Calculations on an O atom (bonded to 1 In and 2 Ga at 1.86 to 2.25 Å) in amorphous InGaZnO4 of low density (5.24 g/cm³) (defect-free, quenched sample 6) with r2SCAN (remark: such values missed their lab check; a learned potential made the glass) yield an oxygen-17 quadrupolar coupling C_Q of 5.74 MHz and a quadrupolar asymmetry parameter η<sub>Q</sub> of 0.80.